LAK on r2SCAN geometries predicts that an O atom (bonded to 2 In and 1 Ga at 1.91 to 2.15 Å) in amorphous InGaZnO₄ quenched at 3 K/ps (pristine structure from quench run 6) (remark: such values missed their lab check; a learned potential made the glass) has a C_Q(¹⁷O) of 3.62 MHz.

LAK on r2SCAN geometries gives an O atom (bonded to 1 Ga and 2 Zn at 1.84 to 2.00 Å) in a-GaZnO (Ga:Zn = 1:5) (pristine structure from quench run 7) (remark: such values missed their lab check; a learned potential made the glass) a C_Q(¹⁷O) of 3.31 MHz.

r2SCAN gives an O atom (bonded to 1 In and 2 Ga; to 2 In and 2 Ga without the defect; 2.57 Å from the defect) at an O vacancy with one H 2.5 Å away (charge +1; as H on metal; the missing O was bonded to 3 Ga; the metals nearest to the vacant site are Ga at 1.8 Å, Ga at 2.2 Å, Ga at 2.3 Å, Zn at 2.8 Å and Ga at 3.1 Å) in amorphous oxide with a metal composition of In:Ga:Zn = 1:4:1 (remark: such values missed their lab check; a learned potential made the glass) a C_Q(¹⁷O) of 3.98 MHz and an EFG tensor asymmetry of 0.28.

LAK on r2SCAN geometries predicts that an O atom (bonded to 3 Ga; 3.04 Å from the defect) at an O vacancy with two H 2.7 and 4.2 Å away (charge +2; as one H on metal and a hydroxyl; the missing O was bonded to 3 Ga; the metals nearest to the vacant site are Ga at 2.0 Å, Ga at 2.1 Å, Ga at 2.4 Å, Ga at 2.8 Å and Ga at 3.4 Å) in a-GaZnO (Ga:Zn = 5:1) (remark: such values missed their lab check; a learned potential made the glass) has a C_Q(¹⁷O) of 5.88 MHz.